First-principles data

- monoclinic Ni4VO4(PO4)F2 (space group P21/c): r2SCAN+U cell volume per atom 11.2 Å³ per atom
- hexagonal Hf2AuC (hafnium gold carbide) (space group P63/mmc): r²SCAN current spin polarization P (majority minus minority) 0.00 %, minimum plasma energy ħω_p over all directions 3.50 eV, max. eigenvalue of the ω_p tensor 4.20 eV, ρλ product 12.2 10⁻¹⁶ Ω m², ρ × λ (best axis) 11.1 10⁻¹⁶ Ω m², ρλ along the worst axis 15.0 10⁻¹⁶ Ω m²